HSE06 on r2SCAN geometries run on amorphous HfO₂ (6.7 OH per nm²) after substitution of Cl for OH at 3.3 per nm², recoil ejection of HfCl2 from the surface, outward-normal kick to the whole HfCl₂ group incl. shared ligands, 5 Hf-O and 2 Cl-Hf bonds to the surface, Hf 3.39 Å below the highest atom, 1.19 nm² cell, 0 K (remark: not checked against measurements; a learned potential made the glass) finished: energy cost of removing a neutral HfCl₂ group with both fragment and surface held rigid = 20.40 eV
GGA-PBEsol run on antipolar Pbca phase of ZrO₂ with La and W substituted on 6.25% and 3.12% of the cation sites, respectively, fully relaxed Zr₂₉La₂WO₆₄ supercell, one special quasi-random structure (remark: not checked against measurements) finished: relative energy (polar Pca2_1 phase = 0) = -11.9 meV per formula unit
HISS run on regular Si atom (as a self-trapping site) near the interface of SiO2 on Si(001) (model 2), 4.9 Å into the amorphous SiO2 from interface 2, at a site bonded to 4 O, Fermi level at the VBM of Si (remark: one site in one model; not checked against measurements) finished: E_f(q = 0) relative to the neutral as-built site = 0.00 eV
DD-PBE0 run on an O vacancy holding one H in amorphous In-Sb oxide (In:Sb = 5:1) (remark: a learned potential made the glass; not checked against measurements; some of its traps are shallow in r2SCAN, and may ionise in a larger cell) finished: site-to-site variation (standard deviation) of the +1/-1 defect level = 0.11 eV, σ of ε(+1/-1) over sites, after any downhill hop at each charge = 0.17 eV
GGA-PBEsol run on Ge(111) with 100% of its topmost atoms present as Ge–H (one H each), band of the symmetric Hf-N stretch of N bonded to two C and Hf (mixed with the rock of CH3 bonded to N; symmetric N-C stretch of CH3 bonded to N; one mode per cell) at the reacting site after the step Ge-H* + Hf(NMe2)4 → Ge-Hf(NMe2)3* + HNMe2, lateral cell size 1.2 nm² (remark: the product may have lower forms) finished: harm. freq. = 522 cm^-1
DD-PBE0 on HSE06 geometries run on quartz (SiO₂) [No. 154], Oᵢ-S_O complex, charge -1, spin 1/2, about C1 symmetry, nucleus: Si with 4 O at 1.64 to 1.77 Å and 1 S at 2.09 Å, 2.09 Å from the atom with the most spin (remark: this charge is never the stable one; the isotropic part lacks core polarization) finished: ²⁹Si isotropic hyperfine coupling constant = 14.5 MHz, axial spin-dipolar term b of the ²⁹Si A-tensor (A∥ = a_iso + 2b) = -0.98 MHz
r2SCAN ΔSCF on r2SCAN+rVV10 geometries run on GaN(10-10), with one F on each top Ga and one H on each top N, surface F atom (bonded to Hf of the adsorbate; accepting an H bond from N; 0.8 Å above the adsorbate-free surface's top heavy atom) beside reacted HfCl4 (turned into Cl4FHf (with F from the slab, on F and Ga)), adsorbed at an areal density of 1.01/nm² (remark: its lab check passed, but had no case like this; other products may be lower) finished: E_B(F 1s) (adsorbate-free surface E_vac = 0, calibrated to one experimental line) = 690.44 eV
PBE0-D3(BJ)//ωB97X-D3(BJ) run on vapor-phase conversion of PtF₆ to Pt(CH₃N(CH₃)NH)F₅ by protonolysis with (CH₃)₂NNH₂ (byproduct HF) (remark: the same calculation in ωB97M-V missed its lab check on transition metals' reaction enthalpies; strong spin-orbit coupling is left out) finished: ΔH_rxn at 298 K = -413.1 kJ/mol